Simulation summary

* Co grain-boundary diffusion in the (10-13)[1-210] symmetric tilt GB of HCP Ru: r2SCAN (remark: this method missed its lab check) Q ∥ [1-210] (incl. any defect formation) 3.08 eV, Q ∥ [30-3-2] (incl. any defect formation) 4.66 eV, activation energy in the easiest direction minus the bulk value -1.72 eV, activation energy in the easiest direction minus the bulk value, plus the segregation energy -2.08 eV
* Be diffusion in bulk fcc Rh: r2SCAN (remark: this method missed its lab check) overall diffusion activation energy (migration plus any defect formation) 3.01 eV